With DD-r²SCAN, we obtain for Fe on Hf's site in monoclinic HfO2 (space group P21/c) (net spin 6 μB at charge +2 and 5 μB at charge +1) (remark: the same atoms are lower as another defect; the spin is unsure; the host also self-traps holes; such values missed their lab check) a vertical valence-band-to-defect transition energy, initial charge +2 of 2.06 eV.